Simulation summary

r²SCAN run on TmHoNa2S4 (P2/m, monoclinic) finished: shortest Tm–S bond length = 2.71 Å, shortest Ho–S bond length = 2.73 Å, shortest Na–S bond length = 2.89 Å